Simulation summary

[hybrid DFT (HSE06)] rubidium indium oxide RbInO2 (P6_3/mmc): computed band-gap energy = 3.71 eV
[a learned potential, Reuss's bound at 300 K, on a structure that the potential relaxed and DFT didn't] barium gold germanide BaAu4Ge12 (Im-3): bulk modulus in the Reuss approximation at 300 K computed with a machine-learned force field = 93.4 GPa
[PBEsol, harmonic] lanthanum iron aluminum oxide La2FeAlO6 (R-3): maximum phonon frequency (PBEsol) = 698 1/cm, PBEsol minimum phonon frequency ω_min (negative if imaginary, otherwise set to 0) = 0 1/cm, lowest Γ-point optical phonon frequency (PBEsol, negative if imaginary) = 57 1/cm
[DFT (r2SCAN)] strontium yttrium aluminum silicide SrYAl2Si2 (P6_3/mmc): calculated density = 3.52 g/cm^3, energy relative to the most stable decomposition products = 29 meV/atom, E_coh = 4.28 eV atom⁻¹, total density of states (TDOS) at E_F = 0.32 per eV per atom
[DFT (r2SCAN)] Hg4SiO4 (I4_1/a): m_h* along the heaviest direction = 1.45 m₀, VB1–VB2 splitting at the VBM = 0.26 eV, minimum CB to CB+1 separation ΔE_min around the CBM = 0.97 eV, smallest separation ΔE_min to the next band for near-edge hole states = 0.00 eV, energy separation between the CBM and the opposite-spin conduction band edge = 0.00 eV, energy separation between the VBM and the opposite-spin valence band edge = 0.00 eV
[DFT (r2SCAN)] Sc-Mg-In compound Sc2MgIn (Fm-3m): calculated density = 4.26 g/cm^3, energy relative to the most stable decomposition products = 2 meV/atom, E_coh = 3.39 eV atom⁻¹, total density of states (TDOS) at E_F = 0.72 per eV per atom
[DFT (r2SCAN)] Sr-Zn-Al compound SrZnAl (Pnma): net spin moment = 0.00 μB/atom
[the Wannier-Mott model (on r²SCAN's masses and permittivity)] Li2Sn2S3 (R-3m): exciton Bohr radius (Wannier-Mott model) = 38.2 Å, exciton binding energy E_b (Wannier–Mott model) = 0.019 eV
[DFT (r2SCAN)] beta-alumina-type CuAl11O17: static dielectric constant κ = 10.6
[hybrid DFT (HSE06)] strontium gallium arsenide SrGa2As2 (P6_3/mmc): computed E_g (direct) = 0.36 eV
[hybrid DFT (HSE06)] RaPb2F6 (I4/mmm): V/N = 18.9 Å^3/atom
[Boltzmann equation in PET-MAD, on a structure that the potential relaxed and DFT didn't] Ba3Co(CN)3 (P6_3/m), temperature: 300: relative weight of the Wigner coherence term in κ_lat at 300 K (BTE with an ML interatomic potential) = 8 %, relative contribution of four-phonon processes to the scattering of heat-carrying modes at 300 K, from the Boltzmann transport equation with a machine-learned potential = 18 %, κ-weighted median phonon MFP (MLIP, BTE, 300 K) = 22.2 nm
[hybrid DFT (HSE06)] Mg3ScO3N (P4/mmm): computed E_g (direct) = 2.08 eV, calculated density = 3.75 g/cm^3, energy relative to the most stable decomposition products = 47 meV/atom
[hybrid DFT (HSE06)] BaHgO2 (P6322): computed E_g (direct) = 3.89 eV
[DFT (r2SCAN)] magnesium nickel silicide MgNi2Si (Fm-3m): E_f = -0.37 eV atom⁻¹
[DFT (r2SCAN)] strontium thorate (SrThO3) (R3c): E_f = -3.62 eV atom⁻¹
[r²SCAN+rVV10] Tl2ThSnTe4 (C2/m): V/N = 35.8 Å^3/atom
[DFT (r2SCAN)] tungsten difluoride dioxide (WO2F2) (Fmm2): net spin moment = 0.00 μB/atom
[DFT (PBE)] Sc-Ga-Al compound ScGaAl2 (P4/mmm), wavelength: 633, thickness: 10: C* = 4, integrated solar absorptance A_sol of an optically flat surface = 36 %, daylight transmission through a film of thickness 10 nm = 10 %, bandwidth of hyperbolic dispersion = 0.00 eV
[DFT (r2SCAN)] potassium mercury selenide K2Hg5Se6 (P-4m2): V/N = 32.6 Å^3/atom
[HSE06+D3] Sr4Pb4TeBr14 (Imm2): computed E_g (direct) = 2.98 eV, calculated density = 5.87 g/cm^3, energy relative to the most stable decomposition products = 22 meV/atom
[the study of doping limits (r²SCAN, against HSE06's band edges)] Be2BrF3 (P2_1): p-type doping limit relative to the valence band maximum = 1.40 eV, depth of the n-type pinning level below the bottom of the conduction band = 1.31 eV
[DFT (r2SCAN)] technetium beryllium carbide TcBe4C3 (R-3m): E_f = -0.04 eV atom⁻¹
[DFT (PBEsol)] FeB-type YPt: maximum-to-minimum directional resistivity ratio = 1.88, phonon-limited resistivity along the most conductive direction at 300 K = 16.71 μΩ·cm, resistivity of a square wire of width 8 nm at 300 K = 31.9 μΩ·cm, Drude relaxation time at 300 K = 15.8 fs, PBEsol plasma energy = 3.85 eV, resistivity due to phonon scattering at 77 K, calculated with Ziman's formula = 4.01 μΩ·cm